First-principles data

gaseous Mo(CH3S)Cl3 was studied in r2SCAN-D4//ωB97X-D3(BJ) (remark: the singlet is spin-contaminated, so the true gap may be twice this), where its ΔE_ST (singlet minus triplet) equals 30.5 kJ/mol.

gaseous Re(HCOO)Cl4 was studied in PW6B95-D3(BJ)//ωB97X-D3(BJ) (remark: the singlet is spin-contaminated, so the true gap may be twice this; strong spin-orbit coupling is left out), where its ΔE_ST (singlet minus triplet) equals 25.7 kJ/mol.

Within r2SCAN-D4//ωB97X-D3(BJ), gaseous Mo(HCOO)I3 (remark: the singlet is spin-contaminated, so the true gap may be twice this) is found to have a ΔE_ST (singlet minus triplet) of 41.0 kJ/mol.

gaseous Mo(CH3O)Br3 was studied in PW6B95-D3(BJ)//ωB97X-D3(BJ) (remark: the singlet is spin-contaminated, so the true gap may be twice this), where its ΔE_ST (singlet minus triplet) equals 31.6 kJ/mol.

gaseous Mo(CH2CHCHCH2)2 was studied in r2SCAN-D4//ωB97X-D3(BJ), where its ΔE_ST (singlet minus triplet) equals 23.2 kJ/mol.

Within PW6B95-D3(BJ)//ωB97X-D3(BJ), gaseous Mo(NH2)3Cl is found to have a ΔE_ST (singlet minus triplet) of 10.7 kJ/mol.

gaseous Ni(N(CH3)2)(tmeda)Cl (tmeda: tetramethylethylenediamine) was studied in PW6B95-D3(BJ)//ωB97X-D3(BJ), where its ΔE_ST (singlet minus triplet) equals 15.0 kJ/mol.

Within PBE0-D3(BJ)//ωB97X-D3(BJ), gaseous MoCpCl3 (remark: the singlet is spin-contaminated, so the true gap may be twice this) is found to have a ΔE_ST (singlet minus triplet) of 30.9 kJ/mol.